Calculated properties

Sc3Ru2Co (space group C2/m), Fe substituting for Ru, 1 in 8 by r2SCAN+rVV10 (remark: doubtful: the cells may be in different spin or electronic states, so their differences needn't come from the stated change) → density of states within about 0.4 eV of the Fermi level 0.610 states/eV per atom, net spin moment of the cell 4.145 μB
Al3AuZr2 (space group R-3m), V_Au^{0}, 48-atom simulation cell by HSE06 hybrid DFT → density of states within about 0.4 eV of the Fermi level 0.584 states/eV per atom